Calculated properties

| compound | space group | method | remark | HgWO4–HgMoO4 mixing energy (C2/c endmembers as reference) [meV per atom] |
|---|---|---|---|---|
| Hg2MoWO8 | C2, No. 5 | r²SCANh | doubtful: it includes the strain energy of another functional's geometry | -0.491 |